First-principles data

Within r2SCAN+rVV10, monoclinic (P21/c) ZrO2 with Y on 3.12% of the cation sites and F on 1.56% of the anion sites (stress-free, one quasi-random Zr31YO63F cell) (remark: not checked against measurements) is found to have a mean optical permittivity of 4.83.

charge-compensated Ba-doped tetragonal ZrO2 (P42/nmc) with Ba on 6.25% of cation sites and vacancies on 3.12% of O sites (clamped to the polar phase's (111) plane at 0% biaxial strain, in its own lowest orientation, one quasi-random Zr30Ba2O62 cell) was studied in r2SCAN+rVV10 (remark: not checked against measurements; the tetragonal cell is distorted, and is tetragonal only on average), where its mean optical permittivity equals 5.02.

charge-compensated Ga-doped tetragonal Hf0.5Zr0.5O2 (P42/nmc) with Ga on 6.25% of cation sites and vacancies on 1.56% of O sites (stress-free, one quasi-random Hf15Zr15Ga2O63 cell) was studied in HSE06 (remark: not checked against measurements; the tetragonal cell is distorted, and is tetragonal only on average), where its mean optical permittivity equals 4.52.

Within LDA, charge-compensated Er-doped tetragonal HfO2 (P42/nmc) with Er on 6.25% of cation sites and vacancies on 1.56% of O sites (clamped to the polar phase's (001) plane at 0% biaxial strain, in its own lowest orientation, one quasi-random Hf30Er2O63 cell) (remark: not checked against measurements; the tetragonal cell is distorted, and is tetragonal only on average) is found to have a mean optical permittivity of 5.10.

Within r2SCAN, tetragonal P42/nmc HfO2 with La substituting 6.25% of the cation sites and F substituting 3.12% of the anion sites (stress-free, one quasi-random Hf30La2O62F2 cell) (remark: not checked against measurements; the tetragonal cell is distorted, and is tetragonal only on average) is found to have a mean optical permittivity of 4.58.

Within r2SCAN, monoclinic (P21/c) HfO2 with Cd on 6.25% of the cation sites and compensating vacancies on 3.12% of the O sites (stress-free, one quasi-random Hf30Cd2O62 cell) (remark: not checked against measurements) is found to have a mean optical permittivity of 4.49.

tetragonal ZrO2 (P42/nmc) (clamped to the polar phase's (111) plane at -2% biaxial strain, in its own lowest orientation) was studied in r2SCAN+rVV10 (remark: not checked against measurements), where its mean optical permittivity equals 5.09.

polar orthorhombic (Pca21) HfO2 with Gd on 12.5% of the cation sites and Nb on 12.5% of the cation sites (stress-free, one quasi-random Hf24Gd4Nb4O64 cell) was studied in r2SCAN+rVV10 (remark: not checked against measurements), where its mean optical permittivity equals 4.92.

Ti-doped t-ZrO2 (P42/nmc, 12.5% Ti on cation sites) (clamped to the polar phase's (111) plane at -2% biaxial strain, in its own lowest orientation, one quasi-random Zr28Ti4O64 cell) was studied in r2SCAN (remark: not checked against measurements; the tetragonal cell is distorted, and is tetragonal only on average), where its mean optical permittivity equals 5.18.

Within r2SCAN+rVV10, (La,Ce):Hf0.5Zr0.5O2, tetragonal P42/nmc, 12.5% La plus 6.25% Ce cation-site substitution with compensating vacancies on 3.12% of O sites (stress-free, one quasi-random Hf13Zr13La4Ce2O62 cell) (remark: not checked against measurements; the tetragonal cell is distorted, and is tetragonal only on average) is found to have a mean optical permittivity of 4.98.

monoclinic (P21/c) HfO2 with Y on 12.5% of the cation sites and Ta on 12.5% of the cation sites (stress-free, one quasi-random Hf24Y4Ta4O64 cell) was studied in PBEsol (remark: not checked against measurements), where its mean optical permittivity equals 5.02.

Within PBEsol, charge-compensated Mn-doped tetragonal Hf0.5Zr0.5O2 (P42/nmc) with Mn on 3.12% of cation sites and vacancies on 1.56% of O sites (stress-free, one quasi-random Zr16Hf15MnO63 cell) (remark: not checked against measurements) is found to have a mean optical permittivity of 5.39.

tetragonal (P42/nmc) Hf0.5Zr0.5O2 with Si on 6.25% of the cation sites (clamped to the polar phase's (111) plane at -2% biaxial strain, in its own lowest orientation, one quasi-random Hf15Zr15Si2O64 cell) was studied in PBEsol (remark: not checked against measurements; the tetragonal cell is distorted, and is tetragonal only on average), where its mean optical permittivity equals 5.17.

Within LDA, the P21/c monoclinic phase of HfO2 with Ce dopants occupying 12.5% of cation sites (stress-free, one quasi-random Hf28Ce4O64 cell) (remark: not checked against measurements) is found to have a mean optical permittivity of 5.29.

Within LDA, Pca2₁ ZrO2 with 12.5% B on cation sites, compensated by vacancies on 3.12% of O sites (stress-free, one quasi-random Zr28B4O62 cell) (remark: not checked against measurements; the polar phase is strongly distorted) is found to have a mean optical permittivity of 5.08.

Within PBEsol, (Y,Ti):Hf0.5Zr0.5O2, tetragonal P42/nmc, 12.5% Y plus 6.25% Ti cation-site substitution with compensating vacancies on 3.12% of O sites (stress-free, one quasi-random Hf13Zr13Y4Ti2O62 cell) (remark: not checked against measurements; the tetragonal cell is distorted, and is tetragonal only on average) is found to have a mean optical permittivity of 5.23.